DFT results

O₆Pa₂V (space group No. 58); DFT (r2SCAN); magnitude of the Pa spin magnetic moment with spin-orbit coupling: 0.14 μ_B; magnitude of the V spin magnetic moment with spin-orbit coupling: 1.95 μ_B; total spin magnetic moment with spin-orbit coupling: 2.97 μB per formula unit
CrLi₄O₆Pd (space group No. 5); r2SCAN shifted to the HSE06 gap; n(0): 2.32; high-frequency dielectric constant ε_∞: 5.40; refractive index n (λ = 589 nm): 2.51; optical anisotropy Δn in the long-wavelength limit: 0.314; Δn(589 nm): 0.484; E_onset (direct absorption, α = 1/μm): 2.44 eV
AuCaPSr (space group No. 216); DFT (r2SCAN); energy offset between the first and second valence bands: 1.13 eV
PtTi4S8 (space group C2/m); DFT (r2SCAN); ρ × λ (worst axis): 67.1 ×10⁻¹⁶ Ω m²
RbLiGe2Cl6 (space group C2/c); r2SCAN+rVV10; V/N: 26.8 Å3/atom
F₁₁Fe₆O (space group No. 38); r2SCAN+U; V/N: 12.0 Å3/atom
Sr2Pd3AuZn4 (space group P-4m2); DFT (r2SCAN); width of the hyperbolic frequency range: 0.00 eV; mean imaginary dielectric constant ε₂ due to interband transitions at wavelengths of 800 to 2500 nm: 44
C₂NTi₃ (space group No. 71); DFT (r2SCAN); carbon electric field gradient (V_zz): 0.14 ×10²¹ V/m²; η_Q(C): 0.14; nitrogen electric field gradient (V_zz): -0.28 ×10²¹ V/m²; η_Q(N): 0.95; magnitude of the N quadrupole coupling constant: 0.140 MHz; highest N NQR frequency: 0.138 MHz